compound; space group; case; theory; remark; result
non-crystalline In-Ga oxide of metal composition In:Ga = 1:1; -; "Ga atom (bonded to 5 O; 3.76 Å from the defect) at interstitial H (charge +1; as a hydroxyl; nearest metals Ga at 2.4 Å, In at 2.6 Å, In at 2.6 Å, In at 2.9 Å and In at 3.2 Å)"; LAK on r2SCAN geometries; "such values missed their lab check; a learned potential made the glass"; ⁷¹Ga NMR quadrupolar coupling parameter C_Q 13.2 MHz
diamond cubic Si; Fd-3m; S on Si's site next to interstitial O, charge +2, Cs symmetry, local vibrational mode: the 2nd highest of 2, mainly a stretch of Si-O; DFT (r2SCAN); -; harmonic ¹⁶O → ¹⁸O isotope shift for the defect O atom -3.8 1/cm